First-principles data

At the a mean-field microkinetic model on rev-vdW-DF2 (worse than guessing on published processes) level, thermal ALD of Ir on Ir(111) from Ir(C2H4)2Cp, then N2H4 (doses: 10 Pa for 2 s then 100 Pa for 10 s, with 5 s purges) (remark: this model missed its lab check; the model has no sink for the precursor's carbon, so any that stays limits growth; no growth of Ir, with solid C favoured; that may be false, as this functional puts deposition too far uphill; not yet steady) shows a net number of Ir atoms deposited per unit area per cycle at 200 °C of 0.00 atoms/nm².
At the a mean-field microkinetic model on RPBE//rev-vdW-DF2 (worse than guessing on published processes) level, thermal ALD of IrSi on Si-terminated IrSi(011) (axes b < a < c) from IrF6, then SiH4, then H2 (doses: 10 Pa for 2 s then 100 Pa for 10 s then 100 Pa for 10 s, with 5 s purges) (remark: this model missed its lab check; saturation is unsure, as dense layers rebuild the surface; self-limited growth, off the film's composition) shows a net number of Ir atoms deposited per unit area per cycle at 100 °C of 1.2 atoms/nm² and a net number of Si atoms deposited per unit area per cycle at 100 °C of 0.00 atoms/nm².